compound	system	functional	remark	relative energy (wurtzite film = 0) [meV per formula unit]
Si-doped layered hexagonal Al0.75Sc0.25N with charge-compensating cation vacancies (Si on 6.25%, vacancies on 2.08% of cation sites), layers held flat	clamped to the wurtzite phase's (0001) plane at +3% biaxial strain, one quasi-random Al32Sc12Si3N48 cell	r2SCAN+rVV10	not checked against measurements	120.3
layered hexagonal Al0.75Sc0.25N (held flat) where O fills 6.25% of the anion sites and compensating vacancies fill 2.08% of the cation sites	clamped to the wurtzite phase's (0001) plane at +3% biaxial strain, one quasi-random Al35Sc12N45O3 cell	r²SCAN	not checked against measurements	118.8
layered hexagonal (held flat) GaN with Mg on 16.7% of the cation sites and Si on 16.7% of the cation sites	clamped to the wurtzite phase's (0001) plane at -2% biaxial strain, one quasi-random Ga32Mg8Si8N48 cell	LDA	not checked against measurements	619.9
layered hexagonal (held flat) GaN with Zn on 8.33% of the cation sites and Ti on 8.33% of the cation sites	clamped to the wurtzite phase's (0001) plane at 0% biaxial strain, one quasi-random Ga40Zn4Ti4N48 cell	r2SCAN+rVV10	not checked against measurements	466.4